Within r2SCAN+rVV10, hydroxylated monoclinic ZrO2(-111), with 4.5 bridging OH per nm², after replacing 0.8 OH per nm² by Cl (1.33 nm² cell) is found to have a number of broken back bonds in the cell of 0.0.

Within B2GP-PLYP-D3(BJ)//ωB97X-D3(BJ), the gas-phase dissociation CuCl(SMe2) → CuCl + Me2S (remark: not checked against measurements) is found to have a bond dissociation energy at 0 K of 1.89 eV.

the attack of HF₂⁻ on Si(OH)₃-OZr(OH)₃ (a cluster representing zirconium silicate) that breaks the Si–O bond in water (3 further explicit waters, etchant at 1 mol/L, associative path) was studied in r2SCAN-D4/SMD//B3LYP-D4 (remark: this method missed its lab check; includes the metal's uptake of water; the metal may hold too few waters; forms with a further bridge, which can be much lower, were left out), where its Gibbs energy of the reactant complex relative to the separated reactants (25 °C) equals -55.7 kJ/mol, its Gibbs energy of the first transition state relative to the separated reactants (Si-F forms, 25 °C) equals -18.3 kJ/mol, its Gibbs energy of the first intermediate relative to the separated reactants (adduct, 25 °C) equals -25.5 kJ/mol, its Gibbs energy of the second transition state relative to the separated reactants (H transfer, 25 °C) equals -8.7 kJ/mol, its Gibbs energy of the second intermediate relative to the separated reactants (adduct, 25 °C) equals -24.4 kJ/mol and its Gibbs energy of the third transition state relative to the separated reactants (Si-O breaks, 25 °C) equals -24.0 kJ/mol.

Within rev-vdW-DF2//r2SCAN+rVV10, the reaction Mo(cht)(CO)3 → Mo(cht)(CO)2* + CO* (Mo(cht)(CO)3 = tricarbonyl(cycloheptatriene)molybdenum) at a full inhibitor layer of aniline (bound by aniline → C6H6N* + ½ H2; 2.6 per nm²), less one molecule per cell, on pristine Mo(110) (1.54 nm² cell) (remark: not checked against measurements; a spectator ligand has slipped on or left its metal; an unconfirmed saddle) is found to have a transition-state energy (relative to the separated reactants) of -3.61 eV, an activation barrier (from the adsorbed state) of 1.10 eV and a shift of the transition-state energy by the inhibitor (inhibited less uninhibited surface, each at its best site) of 1.33 eV.

Within ωB97M-V/SMD//B3LYP-D4 with no outer waters, the aqueous-phase ligand exchange between [Ta(H₃SiO₄)(OH)₄(H₂O)] and H₄SiO₄ yielding [Ta(H₃SiO₄)₂(OH)₃(H₂O)] + H₂O (ligand, in any protonation state: silicate) (remark: not checked against measurements, and ωB97M-V/SMD's mean absolute error on binding constants is 8.1 log units) is found to have a log10 of the equilibrium constant at 25 °C of 2.2 and a standard Gibbs energy of reaction at 25 °C of -12.5 kJ/mol.

Zr-doped rutile TiO₂ (1 Zr replacing Ti in 8 formula units) ((101) film clamped to the lattice of SnO2, space group P1, the ideal rutile cell's axes) was studied in GGA-PBEsol (remark: the same calculation in PBEsol on the r2SCAN+rVV10 structure missed its lab check; for one orientation of the dopants), where its optical permittivity along a equals 6.07, its optical permittivity along b equals 6.05 and its optical permittivity along c equals 7.78.

Within optB88-vdW//r2SCAN+rVV10, Mo(C6H6)2 adsorbed on a full inhibitor layer of aniline (bound by aniline + OH* → C6H6N* + H2O; 4.5 per nm²), less one molecule per cell, on amorphous Al₂O₃ surface bearing 7.2 OH groups per nm² (1.11 nm² cell) (remark: not checked against measurements; a structure isn't fully relaxed; one patch of a glass that a learned potential made; the slab has a lower form) is found to have a molecular adsorption energy (negative if bound) of -0.83 eV.

HfO₂ (polar orthorhombic Pca2₁) doped with Sc on 12.5% of the cation sublattice and charge-balanced by vacancies on 3.12% of O sites ((111) film at 0% biaxial strain, one quasi-random Hf28Sc4O62 cell, single domain, axis 1 the long one and 3 along the polarization as counted from fluorite) was studied in GGA-PBEsol (remark: not checked against measurements), where its piezoelectric constant e33 equals -0.80 C/m², its piezoelectric constant e31 equals -0.81 C/m², its piezoelectric constant e32 equals -0.93 C/m², its piezoelectric constant e15 equals -0.05 C/m² and its piezoelectric constant e24 equals 0.62 C/m².

Within r2SCAN+rVV10, CsCl-type RhAl is found to have a change in relaxed volume from rev-vdW-DF2's of -1.8 %.

Within rev-vdW-DF2//r2SCAN+rVV10, an inhibitor layer of (dimethylamino)trimethylsilane (bound by SiMe3(NMe2) + H* → SiC3H9* + C2H7N) on amorphous HfO₂ surface bearing 6.7 OH groups per nm² (1.19 nm² cell) (remark: r2SCAN+rVV10 missed its lab check on layers' densities and losses; one patch of a glass that a learned potential made; sensitive to the site) is found to have a saturation coverage (until sites run out or further molecules gain over 0.5 eV less than the first) of 2.5 molecules per nm².

Within B3LYP-D4/C-PCM with 12 explicit outer waters, the [Ti(C₂O₄)(OH)₃(H₂O)]⁻ anion in water (octahedral, singlet, ligand bound by 2 carboxyl O; ligand, in any protonation state: oxalate) is found to have a mean bond length from Ti to the ligand's carboxyl O of 2.107 Å, a mean bond length from Ti to hydroxide of 1.842 Å, a mean bond length from Ti to water of 2.268 Å, a number of hydrogen bonds donated to the outer waters of 5 and a number of hydrogen bonds accepted from the outer waters of 7.

one Hf atom on free-standing graphene with a six-atom hole (one ring) whose 6 rim atoms each carry one H was studied in RPBE on r2SCAN+rVV10 geometries (remark: the same calculation in r2SCAN+rVV10 missed its lab check), where its energy relative to the free atom (at the transition state for passing through) equals -0.73 eV and its energy relative to an adatom on the pristine sheet (at the transition state for passing through) equals 0.15 eV.

Within r2SCAN+rVV10//rev-vdW-DF2, atomic Co overlayer on CoSi₂(110) with both Co and Si exposed (1.21 nm² cell) (remark: not checked against measurements; lies above a mixture of thinner and denser layers in rev-vdW-DF2) is found to have a mean formation energy per adsorbate (7.4 per nm², against Co(s)) of -0.25 eV.

Within rev-vdW-DF2, the reaction cyclo[CH2CH2CHCHCH]* → CpH* + H* on Ni/Si-terminated NiSi(010) (axes b < a < c) (remark: not checked against measurements) is found to have a reaction energy (each species adsorbed separately) of -0.38 eV.

the gas-phase reaction Zr(NMe2)3(OH) → Zr(NMe2)2(OH) + NMe2 was studied in a collision-limit estimate on CCSD(T)//PBE0-D3(BJ) (remark: not checked against measurements), where its log10 of an upper bound on the high-pressure rate constant in s⁻¹ (200 °C) equals -21.9, its log10 of an upper bound on the high-pressure rate constant in s⁻¹ (300 °C) equals -14.8 and its log10 of an upper bound on the high-pressure rate constant in s⁻¹ (400 °C) equals -9.8.

an adlayer of SiCl on the Si-terminated (111) surface of NiSi₂ (1.15 nm² cell) was studied in optB88-vdW//rev-vdW-DF2 (remark: not checked against measurements; the surface itself rearranges; at best metastable in rev-vdW-DF2), where its mean formation energy per adsorbate (11.3 per nm², against SiH4(g), HCl(g) and H2(g)) equals -0.62 eV.